Crystal; Space group; Case; Theory; Remark; Result
Ag2InTb; #225; (100) face, terminated by half a plane of Ag, with TbIn beneath; r²SCAN; -; outward displacement of the outermost Ag atoms relative to the slab centre -0.22 Å
AsCsSe2; #61; interstitial hydrogen, Δμ at the growth limit of lowest defect ΔHf; r2SCAN+rVV10 with HSE06 band edges; further charges may be stable; formation energy with the Fermi level at midgap 1.40 eV
BaMg3N4Ti; #8; antisite magnesium on the barium sublattice; r2SCAN with HSE06 band edges; -; "number of singly occupied orbitals in the 0 charge state 0.00; number of singly occupied orbitals in the -1 charge state 1"
Ba2O16Zr7; #148; aluminum at the zirconium position, 18f site, fractional coordinates 0.0, 0.37, 0.88; HSE06; -; "(−1/0) charge transition level above the VBM 1.01 eV; (−1/0) charge transition level below the CBM 4.41 eV"